Simulation summary

compound, space group, method, fraction of hole scattering due to polar phonons in the pure crystal at 600 K [%], AMSET p-type PF_best/PF_worst at 600 K and the optimal doping for the best axis, "(S²σ)_max for hole doping along the highest-PF axis (AMSET, T = 600 K) [μW/(cm K²)]", "hole conductivity σ_p from AMSET (10¹⁹ holes/cm³, 600 K) [S/cm]", hole drift mobility μ computed using AMSET at a carrier density of 10¹⁹ cm⁻³ and 600 K [cm²/(V s)]
Sr5As3Cl, P63/mcm, "AMSET without the carriers' screening of phonons (r²SCAN's bands fitted to HSE06's, with spin-orbit coupling)", 99, 3.9, 4.7, 48, 30
KAlTe2, I4/mcm, "AMSET without the carriers' screening of phonons (r²SCAN's bands fitted to HSE06's, with spin-orbit coupling)", 96, 1.3, 11.6, 10, 6